Calculations on BiSb3SeTe5 (Imm2) with OFR2 (remark: doubtful: it includes the strain energy of another functional's geometry) yield an E_mix (ref. Sb4SeTe5 and Bi4SeTe5, both Imm2) of -1.004 meV atom⁻¹.